Task: estimate the GGA-PBEsol result for the band of the bend of OH bonded to Hf (mixed with the torsion of OH bonded to Si; one mode per cell) at the reacting site after the step O-HfCl3* + H2O → O-HfCl2(OH)* + HCl (earlier: HfCl4 binds at O-H and loses Cl as HCl) on α-cristobalite SiO2(101) surface with 4.9 single silanol groups per nm² (1.6 nm² cell) (remark: not checked against measurements; the product may have lower forms; less sure, as it couples to atoms that were held).
Answer: infrared band strength per cell for out-of-plane polarisation 26 km/mol